{"formula": "silicon carbodiimide nitride (Si2CN4)", "sg": "Aea2, no. 41", "case": "Ta substituting for Si", "xc": "DD-RSH-CAM", "nearest-neighbour Ta–N distance, charge state +1 [angstrom]": 1.89, "Ta off-site displacement, q = +1 [angstrom]": 0.12, "nearest-neighbour Ta–N distance, charge state 0 [angstrom]": 1.96, "Ta off-site displacement, q = 0 [angstrom]": 0.23, "nearest-neighbour Ta–N distance, charge state -2 [angstrom]": 1.84, "Ta off-site displacement, q = -2 [angstrom]": 0.40}